DFT results

formula	space group	theory	remark	volume [Å³ per atom]
orthorhombic Ba5ZnIn2	Pbam, orthorhombic	r2SCAN meta-GGA	-	41.7
monoclinic Mg2Cd8S6Te3Se	Pm, monoclinic	PET-OMAD-S (machine-learned potential)	-	27.4
orthorhombic VMnCo6	Amm2, orthorhombic	r2SCAN meta-GGA	-	10.2
KIrTeSe	C2/m	MACE-MPA-0 (machine-learned potential)	-	26.0
monoclinic Ba2Fe3CuGa10	Cm, monoclinic	HSE06 hybrid DFT	doubtful	19.7
NbMoW2	Imm2	HSE06 hybrid DFT	-	16.1
orthorhombic MgZrPd2	Cmcm, orthorhombic	DFT (PBEsol)	-	17.5
hexagonal La5ZnPb3	P6_3/mcm, hexagonal	HSE06 hybrid DFT	-	32.4